First-principles data

| formula | space group | theory | magnetization μ_0M (r2SCAN) [T] |
|---|---|---|---|
| YMn2Ge2 | I4/mmm, no. 139 | r²SCAN | 0.00 |
| KO3 | I4/mcm, no. 140 | r²SCAN | 0.00 |